{"compound": "amorphous Si₀.₆Sc₀.₄O₁.₈–Si interface", "method": "r2SCAN with hybrid band edges", "remark": "a learned potential made the glass; this method failed its lab check", "conduction band lineup (insulator measured from the semiconductor) [eV]": 2.176, "valence band lineup (semiconductor measured from the insulator) [eV]": 4.56}